Computed values

interstitial H near the interface of Al2O3 on As-terminated GaAs(001), 1.0 Å into the GaAs from interface 2, the lower As-terminated (001) face of GaAs against Al2O3, bonded to 1 As at charge +1, bonded to 1 As at charge -1 / HSE (remark: one site in one model; this method missed its lab check) / thermodynamic charge transition level ε(+1/-1) referenced to the GaAs valence band maximum 0.85 eV / distance below the GaAs CBM of the Fermi level at which charge states +1 and -1 have equal formation energy 0.40 eV / (+1/-1) charge transition level above the VBM of amorphous Al2O3 4.49 eV / (+1/-1) charge transition level below the CBM of amorphous Al2O3 0.94 eV